Computed values

With r2SCAN meta-GGA, we obtain for a Ga atom (bonded to 4 O; 3.39 Å from the defect) at an O vacancy (charge +2; the missing O was bonded to 2 In and 2 Zn; nearest metals In at 2.0 Å, Zn at 2.2 Å, Zn at 2.3 Å, Ga at 3.4 Å and Ga at 3.8 Å) in low-density a-InGaZnO$_{4}$ model with ρ = 5.24 g·cm⁻³ (remark: such values missed their lab check; a learned potential made the glass; includes a lasting rearrangement of the glass) a ⁷¹Ga C_Q of 25.2 MHz and an electric-field-gradient (EFG) asymmetry η of 0.03. With HSE06 on r²SCAN geometries, we obtain for a Ga atom (bonded to 6 O at 1.91 to 2.10 Å) in Ga$_{2}$O$_{3}$ with an amorphous structure (melt-quench model no. 1, without defects) (remark: such values missed their lab check; a learned potential made the glass) a ⁷¹Ga C_Q of 7.6 MHz. With LAK on r²SCAN geometries, we obtain for a Ga atom (neighbours O at 1.81, 1.81 and 1.90 Å; H at 1.59 Å; nearest metal Zn at 3.11 Å; 1.59 Å from the defect) at an O vacancy holding one H (charge +1; as H on metal; the missing O was bonded to 3 Ga; nearest metals Ga at 1.8 Å, Ga at 2.0 Å, Ga at 2.1 Å, Ga at 2.8 Å and Ga at 3.4 Å) in non-crystalline In–Ga–Zn oxide with [In]:[Ga]:[Zn] = 1:4:1 (remark: such values missed their lab check; a learned potential made the glass) a ⁷¹Ga C_Q of 19.6 MHz and an electric-field-gradient (EFG) asymmetry η of 0.32. Calculations on a Ga atom (with a share of the trapped electrons; neighbours O at 1.90, 1.99, 2.00 and 2.20 Å; nearest metal Zn at 2.45 Å; 2.6 Å from the defect) at interstitial H (charge -1; as a hydroxyl; nearest metals Ga at 2.5 Å, Ga at 2.6 Å, Ga at 2.6 Å, Ga at 2.6 Å and In at 2.6 Å) in non-crystalline In–Ga–Zn oxide with [In]:[Ga]:[Zn] = 1:2:1 with LAK on r²SCAN geometries (remark: such values missed their lab check; a learned potential made the glass; metals trap two of the electrons, and in HSE06 such forms are almost never as stable as charge +1) yield a ⁷¹Ga C_Q of -23.6 MHz and an electric-field-gradient (EFG) asymmetry η of 0.28. With r²SCAN with semicore states, we obtain for a Ga atom (bonded to 4 O at 1.80 to 1.88 Å) (the higher in coupling of 2 such) in non-crystalline In–Ga–Zn oxide with [In]:[Ga]:[Zn] = 10:1:1 (melt-quench model no. 4, without defects) (remark: such values missed their lab check; a learned potential made the glass) a ⁷¹Ga C_Q of 20.7 MHz. With HSE06 on r²SCAN geometries, we obtain for a Ga atom (bonded to 4 O; 2.91 Å from the defect) at interstitial H (charge +1; as a hydroxyl; nearest metals In at 2.5 Å, Zn at 2.5 Å, Zn at 2.5 Å, Ga at 2.9 Å and In at 3.2 Å) in non-crystalline In–Ga–Zn oxide with [In]:[Ga]:[Zn] = 1:1:2 (remark: such values missed their lab check; a learned potential made the glass) a ⁷¹Ga C_Q of -13.6 MHz. With r2SCAN meta-GGA, we obtain for a Ga atom (bonded to 5 O; to 4 O without the defect; 2.54 Å from the defect) at interstitial H (charge +1; as a hydroxyl; nearest metals Ga at 2.5 Å, Zn at 2.7 Å, In at 2.8 Å, Ga at 3.4 Å and Ga at 3.4 Å) in amorphous In-Ga-Zn oxide (In:Ga:Zn = 1:3:2) (remark: such values missed their lab check; a learned potential made the glass) a ⁷¹Ga C_Q of -5.3 MHz and an electric-field-gradient (EFG) asymmetry η of 0.70.